## monoclinic PtNi3Co2Si6 (Pm, No. 6)
DFT-HSE06 results
remark: doubtful: it includes the strain energy of another functional's geometry
formation enthalpy: -0.44 eV atom⁻¹

## cubic AlCoIrHf (F-43m, No. 216)
PET-OMat-S (machine-learned potential) results
formation enthalpy: -0.79 eV atom⁻¹

## La2GeI2 (R-3m)
rev-vdW-DF2 results
formation enthalpy: -1.49 eV atom⁻¹

## Rb2KCu3AsP (R3m)
r2SCAN+D3(BJ) results
remark: doubtful: it includes the strain energy of another functional's geometry
formation enthalpy: -0.34 eV atom⁻¹

## orthorhombic Bi3InS2SeTe3 (Imm2, No. 44)
DFT-PBEsol results
formation enthalpy: -0.11 eV atom⁻¹

## monoclinic TaZr2S6 (C2/m, No. 12)
r2SCAN+D3(BJ) results
formation enthalpy: -1.65 eV atom⁻¹

## monoclinic W4Te3S5 (Cm, No. 8)
DFT (LDA) results
remark: doubtful: it includes the strain energy of another functional's geometry
formation enthalpy: -0.64 eV atom⁻¹

## monoclinic Zr4Se3Te5 (Pm, No. 6), sheet, 1 monolayer
DFT (LDA) results
remark: doubtful: it includes the strain energy of another functional's geometry
formation enthalpy: -1.02 eV atom⁻¹

## trigonal GaRbPH (P3m1, No. 156)
PET-MAD-S 1.6 (machine-learned potential) results
formation enthalpy: -0.47 eV atom⁻¹

## cubic Nb4SbSe8 (F-43m, No. 216)
r2SCAN+D3(BJ) results
formation enthalpy: -0.80 eV atom⁻¹

## monoclinic AlGa2B2P5 (Cm, No. 8)
DFT-r2SCAN results
formation enthalpy: -0.38 eV atom⁻¹

## tetragonal Pt5Ti3 (P4/mmm, No. 123)
DFT-HSE06 results
remark: doubtful: it includes the strain energy of another functional's geometry
formation enthalpy: -1.07 eV atom⁻¹

## tetragonal AlZn2Y2 (P4/mbm, No. 127)
PET-OMat-S (machine-learned potential) results
formation enthalpy: -0.40 eV atom⁻¹

## rhombohedral Cd5SSe3Te (R3m, No. 160)
PET-MAD-S 1.6 (machine-learned potential) results
formation enthalpy: -0.72 eV atom⁻¹

## trigonal PtPd3P2Te6 (P-3m1, No. 164)
DFT-r2SCAN results
formation enthalpy: -0.22 eV atom⁻¹

## orthorhombic LaS2 (lanthanum disulfide) (Immm, No. 71)
r2SCAN+D4 results
remark: doubtful: it includes the strain energy of another functional's geometry
formation enthalpy: -2.20 eV atom⁻¹
experimental value: LaS2 (phase not stated): formation enthalpy = -656 kJ/mol (298 K)

## orthorhombic Nb5TiGe2 (Amm2, No. 38)
DFT-HSE06 results
formation enthalpy: -0.34 eV atom⁻¹

## monoclinic Li3NaFr2P2 (Pm, No. 6)
DFT-HSE06 results
formation enthalpy: -0.46 eV atom⁻¹

## hexagonal GaPtU (P-62m, No. 189)
DFT-HSE06 results
remark: doubtful: it includes the strain energy of another functional's geometry
formation enthalpy: -1.09 eV atom⁻¹

## cobaltite (cobalt arsenic sulfide)
DFT-HSE06 results
formation enthalpy: -0.50 eV atom⁻¹

## Sb6S2Se2Te5 (C2/m)
rVV10 results
formation enthalpy: -0.19 eV atom⁻¹

## hexagonal SnPdSr (P-62m, No. 189)
DFT-r2SCAN results
formation enthalpy: -0.76 eV atom⁻¹

## CuAg3Br2Cl6 (Cm)
optB88-vdW results
remark: doubtful: it includes the strain energy of another functional's geometry
formation enthalpy: -0.61 eV atom⁻¹

## trigonal Sn2FeSr3O9 (P-3m1, No. 164)
DFT-PBEsol results
formation enthalpy: -2.19 eV atom⁻¹

## triclinic Ta2MnF12 (P-1, No. 2), sheet, 1 monolayer
rVV10 results
formation enthalpy: -3.15 eV atom⁻¹

## monoclinic NaH2I (P21/m, No. 11)
N12 results
remark: doubtful: it includes the strain energy of another functional's geometry
formation enthalpy: -0.56 eV atom⁻¹

## tetragonal Pt2CoZr (I4/mmm, No. 139)
DFT-PBEsol results
formation enthalpy: -0.73 eV atom⁻¹

## orthorhombic Pb2AuPt5La8 (Fmm2, No. 42)
r2SCAN+rVV10+SOC results
remark: doubtful: it includes the strain energy of another functional's geometry
formation enthalpy: -1.01 eV atom⁻¹

## monoclinic VTiS3 (P21/m, No. 11)
DFT-r2SCAN results
formation enthalpy: -1.39 eV atom⁻¹

## Ba4Mg3Cd (Im-3m)
BEEF-vdW results
formation enthalpy: -0.14 eV atom⁻¹

## tetragonal GaZr4C (P4/mcc, No. 124)
DFT (LDA) results
formation enthalpy: -0.41 eV atom⁻¹

## Ca3Ni4Si4N3 (I4/mmm)
r2SCAN+rVV10 results
formation enthalpy: -0.96 eV atom⁻¹